DFT results

SOGGA11 predicts that a neutral Nb-on-Pt antisite in Nb6PtGe (Pm-3) (32-atom cell, from the pure elements) (remark: doubtful: it includes the strain energy of another functional's geometry) has an E<sub>form</sub> of 1.19 eV.

rVV10 gives a sheet of Sn<sub>2</sub>MgO<sub>3</sub> (#59) (2 layers) a m<sub>e</sub>* of 0.58 m0.

r2SCAN gives ordered CdS<sub>0.5</sub>Se<sub>0.5</sub> (#25) an a of 4.248 Å, a b lattice parameter of 8.498 Å and a cell parameter along the c axis of 11.99 Å.

TPSS gives a neutral cadmium self-interstitial (Cd<sub>i</sub>) in In<sub>2</sub>CdGeN<sub>4</sub> (#121) (32-atom cell, from the pure elements) (remark: doubtful: it includes the strain energy of another functional's geometry) an E<sub>form</sub> of 5.69 eV.

r2SCAN+SOC predicts that GaIrSc (#62) has a mean density of states in a window of roughly ±0.4 eV centred on E<sub>F</sub> of 0.499 states/eV per atom.

PBEsol gives ordered MgHf<sub>0.5</sub>Zr<sub>1.5</sub>In (#69) a formation energy of -0.19 eV per atom.

MACE-MPA-0 (machine-learned potential) predicts that In<sub>5</sub>AgNi<sub>2</sub>Pd<sub>2</sub> (#156) (remark: without LO-TO splitting) has a maximum zone-center phonon frequency (no LO-TO splitting) of 180 cm^-1.

PBEsol predicts that Zr<sub>6</sub>C<sub>2</sub>O (010) (#58) (11.3 Å film) has a specific surface energy of 2.35 J m-2.

MACE-MPA-0 (machine-learned potential) predicts that ordered Mg<sub>0.5</sub>Cd<sub>0.5</sub>S (100) (#115) (10.2 Å film) has a specific surface energy of 0.44 J m-2.

HISS predicts that Cl substituting for S (site 1 of 3) in Ti3InS6 (P-3m1) (1 in 24) has a mean density of states in a window of roughly ±0.4 eV centred on E<sub>F</sub> of 0.322 states/eV per atom.

HSE06 gives In<sub>2</sub>ScN<sub>3</sub> (#71) (remark: doubtful) a formation energy of -0.48 eV per atom.

LDA gives Cu2ZrS3 (C2/m) (remark: doubtful: it includes the strain energy of another functional's geometry) a formation energy of -0.97 eV per atom.

M06-SX predicts that a neutral Al vacancy (site 1 of 3) in ScGa4Al3N8 (Cm) (32-atom cell) (remark: doubtful: the cell, or its vacuum, may be too small for this result) has a calculated largest spacing between adjacent energy levels near the Fermi level of 2.513 eV, a calculated highest occupied to lowest unoccupied eigenvalue gap of 2.513 eV, a total spin magnetic moment of the cell of 1 μB and a highest spin magnetic moment among all atomic sites of 0.394 μB.

HSE06 gives NpCl<sub>3</sub> (#176) a highest spin magnetic moment among all atomic sites of 3.948 μB.

HSE06 gives ReIn<sub>6</sub>Se<sub>7</sub> (#1) (far pair) a calculated largest spacing between adjacent energy levels near the Fermi level of 0.870 eV and a calculated highest occupied to lowest unoccupied eigenvalue gap of 0.870 eV.

r2SCAN gives HgCdBeTe<sub>3</sub> (010) (#8) (6.5 Å film) an electron affinity χ of 3.65 eV.

HSE06 predicts that carbon replacing sulfur (CS) in InS (#58) (25% C) has a calculated largest spacing between adjacent energy levels near the Fermi level of 1.347 eV and a calculated highest occupied to lowest unoccupied eigenvalue gap of 1.347 eV. When undoped InS (β, orthorhombic, Pnnm) is measured, the band gap is 2.07 eV (indirect).

PBEsol gives a neutral indium monovacancy (VIn) (12-fold site) in In<sub>5</sub>RuLa (#123) (28-atom cell, from the pure elements) an E<sub>form</sub> of 1.85 eV.

r2SCAN+SOC gives zinc replacing gallium (ZnGa) in AlGa<sub>2</sub>In<sub>3</sub>As<sub>6</sub> (#25) (1 in 4) (remark: doubtful) a substitution energy E<sub>sub</sub> of 0.71 eV.

WC gives GaIrGe<sub>2</sub> (110) (#63) (10.7 Å film) (remark: doubtful: it includes the strain energy of another functional's geometry) a specific surface energy of 1.33 J m-2.

MACE-MPA-0 (machine-learned potential) predicts that rhombohedral BiAlO3 (R3c) has a V/N of 11.6 Å³ per atom.

HSE06 predicts that Bi<sub>3</sub>PS<sub>3</sub> (#11) (remark: doubtful: it includes the strain energy of another functional's geometry) has a formation energy of -0.16 eV per atom.

MACE-MPA-0 (machine-learned potential) predicts that aluminum replacing silver (AlAg) in CuAl2-type In<sub>2</sub>Ag (1 in 8) has a substitution energy E<sub>sub</sub> of 0.31 eV.

r2SCAN+SOC gives a neutral titanium monovacancy (VTi) in MoTiZr<sub>2</sub>C<sub>4</sub> (#12) (32-atom cell, from the pure elements) (remark: doubtful: it includes the strain energy of another functional's geometry) an E<sub>form</sub> of 6.87 eV.

PBEsol predicts that SrBa<sub>2</sub>Cl<sub>6</sub> (110) (#71) (8.2 Å film) has a specific surface energy of 0.19 J m-2.

rVV10 gives VNb<sub>3</sub>Se<sub>8</sub> (#44) a mean density of states in a window of roughly ±0.4 eV centred on E<sub>F</sub> of 0.533 states/eV per atom, a spin polarization P close to the Fermi level of -13.73 %, a highest spin magnetic moment among all atomic sites of 1.188 μB and a formation energy referenced to the P63/mmc phases of NbSe<sub>2</sub> and VSe<sub>2</sub> of 2.097 meV per atom.

PBEsol predicts that lutetium replacing yttrium (LuY) (16-fold site) in Ni<sub>3</sub>Y (#12) (1 in 9) (remark: doubtful: two programs disagree under PBEsol) has a total spin magnetic moment of the cell of 1.799 μB.

r2SCAN predicts that mercury replacing silver (HgAg) in AgSr<sub>2</sub>O<sub>2</sub>Br (#166) (1 in 4) has an a of 4.011 Å, a cell parameter along the c axis of 30.34 Å, an average of the 2 shortest interatomic distances from the doping site of 2.264 Å and a relative change in volume per atom of 1.355 %.

PBEsol gives zinc replacing copper (ZnCu) in HgCuF<sub>5</sub> (#12) (1 in 4) (remark: doubtful: the moment doesn't fit the electron count, so bands are partly filled on this k-mesh) a mean density of states in a window of roughly ±0.4 eV centred on E<sub>F</sub> of 0.214 states/eV per atom, a spin polarization P close to the Fermi level of 5.55 %, a total spin magnetic moment of the cell of 1.664 μB and a highest spin magnetic moment among all atomic sites of 0.804 μB.

v2-sregTM predicts that germanium replacing arsenic (GeAs) (site 3 of 5) in ordered MoP<sub>0.75</sub>As<sub>1.25</sub> (#8) (1 in 15) has a mean density of states in a window of roughly ±0.4 eV centred on E<sub>F</sub> of 0.336 states/eV per atom.

PBEsol predicts that InPdSr (10-10) (#189) (19.6 Å film) (remark: doubtful) has a mean density of states in a window of roughly ±0.2 eV centred on E<sub>F</sub> of 0.559 states/eV per atom.

LDA predicts that the (100) surface of Ga2AlP3 (C2) (11.6 Å film) has an electron affinity χ of 4.48 eV.